Computed values

alpha-GeS (space group Pnma) was studied in TPSS, where its calculated width of the largest electronic gap close to E_F equals 0.940 eV and its calculated E_LUMO − E_HOMO equals 0.940 eV. When it is measured, the band gap is 1.65 eV.